C1 N1 Th2 (space group R3̄m) was studied in r²SCAN, from the optical spectrum, where its intraband plasma energy ħω_p equals 4.85 eV.

Within r²SCAN, from the optical spectrum, C1 Se2 Y3 (space group P3̄m1) is found to have an intraband plasma energy ħω_p of 4.07 eV.

Within r²SCAN, from the optical spectrum, SmCuSn (space group P63/mmc) is found to have an intraband plasma energy ħω_p of 2.87 eV.

Sc3Cu (space group Pnma) was studied in r²SCAN, from the optical spectrum, where its intraband plasma energy ħω_p equals 1.28 eV.

Nb1 Se2 Sn1 (space group P6̄m2) was studied in r²SCAN, from the optical spectrum, where its intraband plasma energy ħω_p equals 3.91 eV.

In4 Rh2 Sc5 (space group Pbam) was studied in r²SCAN, from the optical spectrum, where its intraband plasma energy ħω_p equals 3.07 eV.

Co2 La9 Pb3 (space group P3̄m1) was studied in r²SCAN, from the optical spectrum, where its intraband plasma energy ħω_p equals 2.41 eV.

Within r²SCAN, from the optical spectrum, Ni5Si (space group Cmmm) is found to have an intraband plasma energy ħω_p of 4.72 eV.

Within r²SCAN, from the optical spectrum, CoNiSi4 (space group P4/mmm) is found to have an intraband plasma energy ħω_p of 5.80 eV.

Hf1 Zn3 (space group P6₃/mmc) was studied in r²SCAN+rVV10, from the optical spectrum, where its intraband plasma energy ħω_p equals 4.61 eV.

Bi1 Dy1 (space group Fm3̄m) was studied in r²SCAN, from the optical spectrum, where its intraband plasma energy ħω_p equals 2.29 eV.

Fe1 Mo1 Ta4 (space group P3̄m1) was studied in r²SCAN, from the optical spectrum, where its intraband plasma energy ħω_p equals 3.58 eV.

Within r²SCAN, from the optical spectrum, Si4 Ti3 (space group Cmcm) is found to have an intraband plasma energy ħω_p of 2.89 eV.

Within r²SCAN, from the optical spectrum, Cr5 Se8 (space group C2/m) is found to have an intraband plasma energy ħω_p of 1.76 eV.

In3S (space group R-3m) was studied in r²SCAN+rVV10, from the optical spectrum, where its intraband plasma energy ħω_p equals 5.84 eV.

Within r²SCAN+rVV10, from the optical spectrum, S1 Sb4 Sc5 (space group I4/mmm) is found to have an intraband plasma energy ħω_p of 2.80 eV.

Within r²SCAN+rVV10, from the optical spectrum, Hf1 N1 Ti3 (space group Pmn2₁) is found to have an intraband plasma energy ħω_p of 1.91 eV.

Within r²SCAN+rVV10, from the optical spectrum, Na8Cd (space group I4/mmm) is found to have an intraband plasma energy ħω_p of 4.47 eV.

Within r²SCAN, from the optical spectrum, antiperovskite Fe3RhN (space group Pm-3m) (wavelength: 5000, thickness: 10) is found to have an intraband plasma energy ħω_p of 3.29 eV.

Er2 Se1 Te1 (space group R3̄m) was studied in r²SCAN+rVV10, from the optical spectrum, where its intraband plasma energy ħω_p equals 3.38 eV.

Ni1 Pt2 (space group Pnma) was studied in r²SCAN, from the optical spectrum, where its intraband plasma energy ħω_p equals 4.49 eV.

Within r²SCAN+rVV10, from the optical spectrum, Pd8Se (space group I4/mmm) is found to have an intraband plasma energy ħω_p of 4.04 eV.

CrB-type VB (space group Cmcm) was studied in r²SCAN, from the optical spectrum, where its intraband plasma energy ħω_p equals 4.11 eV.

Within r²SCAN, from the optical spectrum, Fe5 Si1 (space group P3̄m1) is found to have an intraband plasma energy ħω_p of 5.26 eV.

Within r²SCAN, from the optical spectrum, As4 Mo5 (space group I4/m) is found to have an intraband plasma energy ħω_p of 3.35 eV.

Within r²SCAN, from the optical spectrum, AlB2-type TaB₂ (space group P6/mmm) is found to have an intraband plasma energy ħω_p of 9.28 eV.

Mg1 Ni4 Zn8 (space group I4/mmm) was studied in r²SCAN, from the optical spectrum, where its intraband plasma energy ħω_p equals 6.43 eV.

Hf6Co16Ge7 (space group Fm-3m) was studied in r²SCAN, from the optical spectrum, where its intraband plasma energy ħω_p equals 1.95 eV.

Within r²SCAN+D4, from the optical spectrum, Al1 Ta8 (space group I4/mmm) is found to have an intraband plasma energy ħω_p of 4.44 eV.

Hf1 Mo1 Nb2 (space group Immm) was studied in r²SCAN+rVV10, from the optical spectrum, where its intraband plasma energy ħω_p equals 6.09 eV.

Within r²SCAN, from the optical spectrum, Hf2 Mg1 N3 (space group Pnma) is found to have an intraband plasma energy ħω_p of 5.03 eV.

Within r²SCAN, from the optical spectrum, Mn1 Sb2 Ti5 (space group I4/mcm) is found to have an intraband plasma energy ħω_p of 2.67 eV.